PET-OMat-S (machine-learned potential) predicts that Ba5As2 (#15) has a volume per atom of 44.2 Å³/atom.

optB86b-vdW gives Ni2TaP2 (#164) (remark: doubtful: it includes the strain energy of another functional's geometry) a formation energy of -0.64 eV per atom.

GGA-PBEsol predicts that a (100)-oriented NiIr2Fe surface (#119) (3.6-Å-thick slab) has an average nearest-neighbour interatomic distance of 2.458 angstrom, a z_max − z_min of the slab's atomic positions of 1.988 angstrom and a shortest interatomic distance of 2.457 angstrom.

DFT-LDA predicts that WMoSc4O12 (#38) (remark: doubtful) has a hole effective mass mh* harmonically averaged over directions of 1.912 m_0.

SevenNet-l3i5 (machine-learned potential) gives Ru3Nb2Ca (#123) a Hill-averaged shear modulus GH of 42.45 GPa, a Young's modulus (Voigt–Reuss–Hill average) of 113.9 GPa, a single-crystal elastic constant C11 of 206.9 GPa, a single-crystal elastic constant C12 of 97.14 GPa, a single-crystal elastic constant C13 of 87.69 GPa and a single-crystal elastic constant C33 of 142.3 GPa.

TM predicts that Cl substituting for S (site 1 of 3) in PdNb2S6 (C2/m) (16.7% Cl) has a D(E) averaged from about 0.4 eV below to about 0.4 eV above EF of 0.330 states/eV per atom.

GGA-PBEsol gives RhTa (#123) a single-crystal elastic constant C13 of 193.9 GPa, a single-crystal elastic constant C33 of 426.4 GPa, a single-crystal elastic constant C44 of 122.8 GPa, a Poisson's ratio νH in the Hill approximation of 0.340, a longitudinal wave speed cL in a polycrystal of 5.021 km s⁻¹ and a vt (polycrystal) of 2.472 km s⁻¹.

r²SCAN gives Sn2GeSiO8 (#44) a calculated maximum gap around the Fermi energy of 2.562 eV and a calculated energy separation between the highest filled and lowest empty states of 2.562 eV.